First-principles data

- NbMoCu<sub>6</sub> (No. 123): MACE-MPA-0 (machine-learned potential) formation energy 0.2 eV per atom